Task: estimate the MACE-MPA-0 (machine-learned potential) result for Cu2NiO3 (No. 59) (remark: not the ground state).
Answer: lowest zone-center optical phonon frequency (negative if imaginary) 78.73 cm^-1

Q: What does SevenNet-l3i5 (machine-learned potential) give for SrRuNiO6 (P312)?
A: The lowest zone-center optical phonon frequency (negative if imaginary) is 106.5 cm^-1.

Task: estimate the GGA-PBEsol result for CsKNaP (P-3m1).
Answer: lowest zone-center optical phonon frequency (negative if imaginary) 40.70 cm^-1

Q: What does PET-MAD-S 1.6 (machine-learned potential) give for V3Mo2 (No. 166)?
A: The lowest zone-center optical phonon frequency (negative if imaginary) is 199.8 cm^-1.

Task: estimate the MEAM (force field) result for Mn2FeCo (No. 139).
Answer: lowest zone-center optical phonon frequency (negative if imaginary) 158.1 cm^-1

Q: What does GGA-PBEsol give for B4PAsSb2 (R3m)?
A: The lowest zone-center optical phonon frequency (negative if imaginary) is 78.77 cm^-1.

Task: estimate the SevenNet-l3i5 (machine-learned potential) result for MgYNi2Ga2 (P-3m1).
Answer: lowest zone-center optical phonon frequency (negative if imaginary) 62.12 cm^-1

Task: estimate the MACE-MPA-0 (machine-learned potential) result for Fe4Ni (No. 166).
Answer: lowest zone-center optical phonon frequency (negative if imaginary) 53.98 cm^-1